First-principles data

Be₄Si₂O₇(OH)₂ (space group Imm2) | r²SCAN+rVV10 | calculated energy band gap 5.56 eV
MgB (space group P63/mmc) | DFT (r2SCAN) | calculated energy band gap 0.00 eV
RbCuO₂ (space group Pmmm) | hybrid DFT (HSE06) | calculated energy band gap 2.51 eV
CoAl₂ (space group Fm-3m) | DFT (r2SCAN) | calculated energy band gap 0.00 eV
ScTaPt₂Sn₂ (space group I-42d) | hybrid DFT (HSE06) | calculated energy band gap 1.53 eV
Mn₂FeCl₆ (space group Pnnm) | r²SCAN+U+rVV10 | calculated energy band gap 3.25 eV
Th(PO4)F (space group P21/m) | hybrid DFT (HSE06) | calculated energy band gap 7.04 eV
TbPd6Au (space group Fm-3m) | DFT (r2SCAN) (remark: 4f levels left out) | calculated energy band gap 0.00 eV
ferruccite (sodium fluoroborate) | DD-r²SCANH | calculated energy band gap 15.31 eV
Li3CuS2 (space group P-4m2) | DFT (r2SCAN) | calculated energy band gap 2.48 eV
CaNiO₃ (space group Pnma) | DFT (r2SCAN) | calculated energy band gap 0.18 eV
BiGaO₃ (space group Pcca) | hybrid DFT (HSE06) | calculated energy band gap 3.11 eV
B2SeS (space group R3m) | r²SCAN+rVV10 | calculated energy band gap 2.12 eV
MnFeO₃(OH) (space group C2/m) | r²SCAN+rVV10 | calculated energy band gap 0.07 eV
Po₃O₄Te₂ (space group R-3m) | hybrid DFT (HSE06) | calculated energy band gap 1.53 eV
lutetium bromide (space group R-3) | HSE06+D3 | calculated energy band gap 5.09 eV